Simulation summary

* CaYPd4Ga2 (P-6m2): DFT (r2SCAN) density of states at the Fermi energy 0.48 per eV per atom
* NiPd4Pt (P2/m): DFT (r2SCAN) Ni-site Vzz 2.34 ×10²¹ V/m², Ni-site field-gradient asymmetry parameter 0.91, magnitude of CQ(Ni) 9.18 MHz, Ni NQR frequency ν_NQR (highest line) 5.18 MHz